Computed values

Within transition-state theory on ωB97M-V//r2SCAN+rVV10, the reaction O-SbBr2* + H2O → O-SbBr(OH)* + HBr (co-reactant's ligand exchange; following O-H* + SbBr3 → O-SbBr2* + HBr; the grafted Sb is bonded to one O of the surface) on alpha-cristobalite SiO2 (101) surface, single silanol coverage 4.9 /nm² (1.63 nm² surface cell) (remark: r2SCAN+rVV10 missed its lab check on barriers; a barrierless path may exist; a lower path may exist; the products lie above the transition state) is found to have a base-10 logarithm of the rate constant (s⁻¹) at 300 °C, with the adsorbed state as the initial state of 4.0 and a base-10 logarithm of the rate constant (s⁻¹) at 400 °C, with the adsorbed state as the initial state of 5.1.
Within transition-state theory on HSE06-D3(BJ)//r2SCAN+rVV10, the reaction AlCl2* → AlCl* + Cl* (decomposition of an adsorbed fragment; the group's Cl moves to a surface Ge atom that is bonded to its site, and its Al atom bonds to a surface Ge atom that is two bonds from its site) at neighbouring atoms of two dimers in one row (Ge-AlCl2 and Ge-Cl) on otherwise clean Ge(001)-2×1 (2.56 nm² cell) (remark: r2SCAN+rVV10 missed its lab check on barriers; a higher saddle may lie on the way; a state with two lone dangling bonds may have a lower, spin-polarized form; the surface rearranged as it relaxed) is found to have a log10 of the rate coefficient for crossing the barrier, in s⁻¹, at 300 °C of 1.4, a log10 of the rate coefficient for crossing the barrier, in s⁻¹, at 400 °C of 3.1 and a log10 of the rate coefficient for crossing the barrier, in s⁻¹, at 500 °C of 4.3.
The reaction NMe2* → NMe* + CH3* (ligand's decomposition on a metal; following HNMe2 → NMe2* + H) on pristine Cu(111) surface (0.88 nm² surface cell) was studied in transition-state theory on rev-vdW-DF2//r2SCAN+rVV10 (remark: not checked against measurements), where its log10 of the rate coefficient for crossing the barrier, in s⁻¹, at 100 °C equals -9.6, its log10 of the rate coefficient for crossing the barrier, in s⁻¹, at 200 °C equals -4.8, its log10 of the rate coefficient for crossing the barrier, in s⁻¹, at 300 °C equals -1.6 and its log10 of the rate coefficient for crossing the barrier, in s⁻¹, at 400 °C equals 0.6.
Within transition-state theory on ωB97M-V//r2SCAN+rVV10 with a CCSD(T) cluster correction, the etch step (*Si)2(*SiH)Si(OH) + HF(g) + HF(g) → (*Si)2SiF(OH) + *SiH2 + HF(g) (HF breaking the Si-Si dimer bond, with a second HF as the proton's relay) on Si(100)-(2×1), with one OH and one H on each dimer, and every OH on the same side of the row (1.18 nm² cell) (remark: r2SCAN+rVV10 missed its lab check on barriers; a higher saddle may lie on the way; the surface is metastable, as it has a lower form) is found to have a base-10 logarithm of the forward rate constant in s⁻¹ at 25 °C, with the adsorbed state as the initial state of -22.2, a base-10 logarithm of the forward rate constant in s⁻¹ at 250 °C, with the adsorbed state as the initial state of -6.8 and a base-10 logarithm of the forward rate constant in s⁻¹ at 600 °C, with the adsorbed state as the initial state of 1.5.